compound, functional, remark, "Ni–C bond distance (reacting bond, first reactant) [angstrom]", MBO of the reacting Ni–C bond in reactant 1, net charge on the Ni atom in reactant 1 by Hirshfeld partitioning [e]
gas-phase protonolysis CpNi(NO) + CH3OH → Ni(CH3O)(NO) + CpH, ωB97X-D3(BJ), spin-contaminated, 2.14, 1.74, 0.17